Computed values

## Tutton salt Rb2Zn(SeO4)2·6H2O
r2SCAN results
electron effective mass along an axis tilted 20 degrees from [10−1]: 0.58 mₑ
electron effective mass along an axis tilted 2 degrees from [101]: 0.59 mₑ
electron mass parallel to the b-axis: 0.61 mₑ

## Mg30NiVO32 (space group P4/mmm)
r²SCAN+U results
conduction-band effective mass along c: 3.9 mₑ

## Pb2Mn2O5 (space group Pnma)
r²SCAN+U results
electron mass parallel to the b-axis: 0.28 mₑ
electron effective mass along a: 3.2 mₑ

## KBN2H6 (space group P2_1)
r²SCAN+rVV10 results
electron effective mass along an axis tilted 14 degrees from [101]: 0.69 mₑ
electron effective mass along an axis tilted 13 degrees from [10−1]: 1.9 mₑ
electron mass parallel to the b-axis: 2.3 mₑ

## Rb2AgBiF6 (space group P2_1/c)
r2SCAN results
electron effective mass along an axis tilted 14 degrees from [10−1]: 0.77 mₑ
electron effective mass along an axis tilted 21 degrees from [101]: 0.86 mₑ
electron mass parallel to the b-axis: 0.95 mₑ

## K4TlBr5 (space group Immm)
r²SCAN+rVV10 results
electron mass parallel to the b-axis: 0.19 mₑ
electron effective mass along a: 1.9 mₑ
conduction-band effective mass along c: 30 mₑ

## CsHoBeS3 (space group Cmcm)
r²SCAN+rVV10 results
electron effective mass along a: 0.29 mₑ
electron mass parallel to the b-axis: 1.3 mₑ
conduction-band effective mass along c: 1.4 mₑ

## K2Na3OsO6 (space group C2/m)
r2SCAN results
me* at 18° from c: 2.9 mₑ
electron mass in a direction 18° away from the perpendicular to the b–c plane: 5.7 mₑ

## Na2Cu2ThS4 (space group C2/m)
r2SCAN results
conduction-band effective mass along c: 0.51 mₑ
electron mass parallel to the b-axis: 0.76 mₑ
effective electron mass along a*: 12 mₑ

## Rb5PSe4F2 (space group Amm2)
r²SCAN+rVV10 results
electron effective mass along a: 0.56 mₑ
electron mass parallel to the b-axis: 1.1 mₑ
conduction-band effective mass along c: 2.0 mₑ

## Ca8AuBi5 (space group I-4)
r²SCAN+rVV10 results
me* (∥ ab): 1.2 mₑ
conduction-band effective mass along c: 1.7 mₑ

## BaAg2SnSe2S2 (space group C2)
r²SCAN+rVV10 results
conduction-band effective mass along c: 0.21 mₑ
effective electron mass along a*: 0.30 mₑ
electron mass parallel to the b-axis: 0.46 mₑ

## CdBeO2 (space group Pna2_1)
r2SCAN results
electron mass parallel to the b-axis: 0.31 mₑ
conduction-band effective mass along c: 0.35 mₑ
electron effective mass along a: 0.38 mₑ

## CaLuCuSe3 (space group Cmcm)
r2SCAN results
electron effective mass along a: 0.33 mₑ
conduction-band effective mass along c: 1.1 mₑ
electron mass parallel to the b-axis: 1.3 mₑ

## RbKGeSeS2 (space group C2/m)
r²SCAN+rVV10 results
electron mass parallel to the b-axis: 0.77 mₑ
electron m* at 15° relative to the a–b plane normal: 0.81 mₑ
effective electron mass at 15° to the a direction: 2.0 mₑ

## AcIF2 (space group P-3m1)
r²SCAN+rVV10 results
me* (∥ ab): 0.69 mₑ
conduction-band effective mass along c: 1.1 mₑ

## Tl2Ag2US4 (space group C2/m)
r2SCAN results
electron mass parallel to the b-axis: 2.7 mₑ
electron effective mass along an axis tilted 20 degrees from [101]: 2.8 mₑ
electron effective mass along an axis tilted 7 degrees from [10−1]: 3.7 mₑ

## Ca3Mn3N5 (space group P-1)
r2SCAN results
effective electron mass at 12° to the a direction: 2.7 mₑ
electron effective mass along an axis tilted 12 degrees from [1−11]: 3.2 mₑ
electron effective mass along an axis tilted 13 degrees from [111]: 5.7 mₑ

## BaNd2CoS5 (space group I4/mcm)
r2SCAN results
me* (∥ ab): 2.4 mₑ
conduction-band effective mass along c: 1.9 mₑ

## Bi6FeNb3O18 (space group P1)
r²SCAN+U results
electron mass parallel to the b-axis: 1.9 mₑ
electron effective mass along a: 39 mₑ

## AgSbSe2 (space group C2/c)
r²SCAN+rVV10 results
electron mass parallel to the b-axis: 0.30 mₑ
electron m* at 8° relative to the a–b plane normal: 0.49 mₑ
effective electron mass at 8° to the a direction: 2.1 mₑ

## FeGaCl5 (space group C2/c)
r²SCAN+U+rVV10 results
electron mass parallel to the b-axis: 8.0 mₑ
electron mass in a direction 4° away from the perpendicular to the b–c plane: 8.4 mₑ
me* at 4° from c: 14 mₑ

## Ba5Ge2N6 (space group C2/c)
r2SCAN results
electron mass parallel to the b-axis: 0.37 mₑ
me* at 12° from c: 0.42 mₑ
electron mass in a direction 12° away from the perpendicular to the b–c plane: 0.46 mₑ

## RbCr5O8 (space group C2/m)
r²SCAN+U results
electron mass parallel to the b-axis: 4.3 mₑ
me* at 7° from c: 9.2 mₑ
electron mass in a direction 7° away from the perpendicular to the b–c plane: 20 mₑ